At the DFT-HSE06 level, Ru on the Bi site (Ru<sub>Bi</sub>) in trigonal Bi<sub>2</sub>SrO<sub>6</sub> in P-31m (Ru doping level: 6.25%) shows a calculated maximum gap around the Fermi energy of 2.308 eV, a calculated HOMO-LUMO energy gap ΔE<sub>HL</sub> of 2.308 eV, a total magnetization of the cell of 3 Bohr magnetons and a largest local spin magnetic moment μ<sub>spin</sub> of 1.791 Bohr magnetons. Experiment gives undoped Bi2SrO6 (P-31m) an optical gap of 2.0 eV (diffuse reflectance).
At the DFT-HSE06 level, Sb on the Bi site (Sb<sub>Bi</sub>) in rhombohedral BiSc<sub>2</sub>LiO<sub>6</sub> in R3 (Sb doping level: 25%) shows a calculated maximum gap around the Fermi energy of 3.924 eV and a calculated HOMO-LUMO energy gap ΔE<sub>HL</sub> of 3.924 eV.
At the DFT-HSE06 level, Te on the Bi site (Te<sub>Bi</sub>) in tetragonal Cs<sub>2</sub>Sr<sub>2</sub>AsBi in P4mm (1 in every 4 substituted) shows a calculated maximum gap around the Fermi energy of 1.328 eV and a calculated HOMO-LUMO energy gap ΔE<sub>HL</sub> of 0.000 eV.
According to r2SCAN+rVV10, a neutral Al-site vacancy (V<sub>Al</sub>) (site 2 of 4) in monoclinic Al<sub>4</sub>InP<sub>2</sub>As<sub>3</sub> in Cm (cell size N<sub>atoms</sub> = 30) has a calculated maximum gap around the Fermi energy of 1.572 eV and a calculated HOMO-LUMO energy gap ΔE<sub>HL</sub> of 0.000 eV.